Computed values

Crystal; Space group; System; Method; Remark; Result
CNNbTa; #31; -; PBEsol+DMFT; -; "largest long-lived d-shell local moment in the paramagnetic state 0.000 Bohr magnetons; maximum equal-time d-shell moment 1.632 Bohr magnetons; ratio of the quasiparticle effective mass to the band mass 1.035"
hafnium vanadium nitride HfV3N2; #38; -; PBEsol+DMFT; -; "largest long-lived d-shell local moment in the paramagnetic state 0.325 Bohr magnetons; maximum equal-time d-shell moment 1.859 Bohr magnetons; ratio of the quasiparticle effective mass to the band mass 1.376"
HgMn3SeTe3; #156; on the lattice of HgZn3SeTe3; PBEsol+DMFT; -; "largest long-lived d-shell local moment in the paramagnetic state 4.803 Bohr magnetons; maximum equal-time d-shell moment 4.824 Bohr magnetons"
Fe4CoNiB4; C2/m; -; PBEsol+DMFT; -; "largest long-lived d-shell local moment in the paramagnetic state 1.190 Bohr magnetons; maximum equal-time d-shell moment 1.985 Bohr magnetons; ratio of the quasiparticle effective mass to the band mass 3.402"
LaNO2Ti; #24; -; PBEsol+DMFT; -; "largest long-lived d-shell local moment in the paramagnetic state 0.000 Bohr magnetons; maximum equal-time d-shell moment 1.262 Bohr magnetons"
Mo2SSe3; #12; on the lattice of Zr2SSe3; PBEsol+DMFT; -; "largest long-lived d-shell local moment in the paramagnetic state 1.902 Bohr magnetons; maximum equal-time d-shell moment 2.481 Bohr magnetons"
GeInN2Nb4; #187; -; PBEsol+DMFT; -; "largest long-lived d-shell local moment in the paramagnetic state 0.074 Bohr magnetons; maximum equal-time d-shell moment 1.700 Bohr magnetons; ratio of the quasiparticle effective mass to the band mass 1.091"
ZrPdP; P-62m; -; PBEsol+DMFT; -; "largest long-lived d-shell local moment in the paramagnetic state 0.014 Bohr magnetons; maximum equal-time d-shell moment 0.781 Bohr magnetons; ratio of the quasiparticle effective mass to the band mass 1.007"
TiNbCoSi2; I-4m2; at 5 GPa; PBEsol+DMFT; -; "largest long-lived d-shell local moment in the paramagnetic state 0.629 Bohr magnetons; maximum equal-time d-shell moment 1.733 Bohr magnetons; ratio of the quasiparticle effective mass to the band mass 1.559"
InNiBi; F-43m; -; PBEsol+DMFT; -; "largest long-lived d-shell local moment in the paramagnetic state 0.050 Bohr magnetons; maximum equal-time d-shell moment 0.946 Bohr magnetons; ratio of the quasiparticle effective mass to the band mass 1.183"
Ca4Mn4Sn3Ge; I4mm; -; PBEsol+DMFT; not the ground state; "largest long-lived d-shell local moment in the paramagnetic state 3.362 Bohr magnetons; maximum equal-time d-shell moment 3.533 Bohr magnetons"
Hg3Mn3Se4Te2; #156; -; PBEsol+DMFT; not the ground state; "largest long-lived d-shell local moment in the paramagnetic state 4.831 Bohr magnetons; maximum equal-time d-shell moment 4.849 Bohr magnetons"
WNi2Au intermetallic; #123; on the lattice of WNi2Cu; PBEsol+DMFT; -; "largest long-lived d-shell local moment in the paramagnetic state 0.047 Bohr magnetons; maximum equal-time d-shell moment 1.015 Bohr magnetons; ratio of the quasiparticle effective mass to the band mass 1.175"
TiNb2; Fd-3m; -; PBEsol+DMFT; -; "largest long-lived d-shell local moment in the paramagnetic state 0.405 Bohr magnetons; maximum equal-time d-shell moment 1.751 Bohr magnetons; ratio of the quasiparticle effective mass to the band mass 1.233"
strontium copper oxide SrCu3O4; #65; -1.5% uniaxial strain along [010], other dimensions held; PBEsol+DMFT; -; "largest long-lived d-shell local moment in the paramagnetic state 0.463 Bohr magnetons; maximum equal-time d-shell moment 0.909 Bohr magnetons; ratio of the quasiparticle effective mass to the band mass 3.393"
VPt2Se4Te2; C2/m; -; PBEsol+DMFT; -; "largest long-lived d-shell local moment in the paramagnetic state 1.953 Bohr magnetons; maximum equal-time d-shell moment 2.436 Bohr magnetons; ratio of the quasiparticle effective mass to the band mass 3.107"
Ti2Mo intermetallic; #63; -; PBEsol+DMFT; -; "largest long-lived d-shell local moment in the paramagnetic state 0.179 Bohr magnetons; maximum equal-time d-shell moment 1.742 Bohr magnetons; ratio of the quasiparticle effective mass to the band mass 1.165"
CoCu8 intermetallic; #139; -; PBEsol+DMFT; -; "largest long-lived d-shell local moment in the paramagnetic state 1.247 Bohr magnetons; maximum equal-time d-shell moment 1.677 Bohr magnetons; ratio of the quasiparticle effective mass to the band mass 3.093"
InFeB2O6; R-3; -; PBEsol+DMFT; not the ground state; "largest long-lived d-shell local moment in the paramagnetic state 4.736 Bohr magnetons; maximum equal-time d-shell moment 4.760 Bohr magnetons"
AsGeTe2Ti2; #115; -; PBEsol+DMFT; -; "largest long-lived d-shell local moment in the paramagnetic state 0.115 Bohr magnetons; maximum equal-time d-shell moment 1.613 Bohr magnetons; ratio of the quasiparticle effective mass to the band mass 1.155"
CoPtCu10 intermetallic; #12; at 3 GPa; PBEsol+DMFT; -; "largest long-lived d-shell local moment in the paramagnetic state 1.423 Bohr magnetons; maximum equal-time d-shell moment 1.740 Bohr magnetons; ratio of the quasiparticle effective mass to the band mass 3.627"
IrRhZnAl intermetallic; #216; -; PBEsol+DMFT; -; "largest long-lived d-shell local moment in the paramagnetic state 0.020 Bohr magnetons; maximum equal-time d-shell moment 1.106 Bohr magnetons; ratio of the quasiparticle effective mass to the band mass 1.043"
copper chromium oxide CuCrO2; #63; -3% uniaxial strain along [100]; PBEsol+DMFT; -; "largest long-lived d-shell local moment in the paramagnetic state 2.872 Bohr magnetons; maximum equal-time d-shell moment 3.028 Bohr magnetons"
C4MoSi3; #156; -; PBEsol+DMFT; -; "largest long-lived d-shell local moment in the paramagnetic state 0.150 Bohr magnetons; maximum equal-time d-shell moment 1.743 Bohr magnetons; ratio of the quasiparticle effective mass to the band mass 1.128"